Simulation summary

Q: What does LAK on r²SCAN geometries give for an In atom (bonded to 6 O; 3.47 Å from the defect) at an O vacancy (charge +2; the missing O was bonded to 2 In and 2 Ga; nearest metals Ga at 2.1 Å, In at 2.3 Å, Ga at 2.4 Å, In at 2.7 Å and Ga at 3.3 Å) in amorphous In-Ga-Zn oxide (In:Ga:Zn = 2:3:1) (remark: such values missed their lab check, which had only other elements; a learned potential made the glass)?
A: The quadrupole coupling C_Q of ¹¹⁵In is -232 MHz.

Q: What does DD-r²SCAN give for a vacancy of O next to a vacancy of Zr in HfZrO4 (Pc) (on the O site with 1 Hf + 2 Zr neighbours at a mean 2.11 Å, net spin 0 μB at charge -2 and 1 μB at charge -3)?
A: The mass-weighted displacement ΔQ between the charge states (-2/-3) is 3.07 amu^½ Å and the largest displacement of an atom between the charge states (-2/-3) is 0.29 Å.

Task: estimate the r²SCAN+rVV10 result for one O2 molecule on free-standing graphene with an O_4V_2 defect (a divacancy whose 4 rim atoms are O).
Answer: zero-point correction to the energy relative to the free gas (at the transition state for passing through) 0.088 eV

Q: What does HSE06 ΔSCF on r²SCAN geometries give for Ca on Al's site next to a vacancy of O in alpha-Al2O3 (R-3c) (charge +1, atom: Al with 5 O at 1.74 to 1.96 Å, 2.1 Å from the defect) (remark: such values missed their lab check, which had only other elements)?
A: The core-level Al 2p binding-energy shift (relative to the perfect crystal) is 0.80 eV.